First-principles data

When TiAs2O6Cl2 [P-3] is calculated with DFT-LDA, the calculated direct gap E_g,dir is 2.857 eV.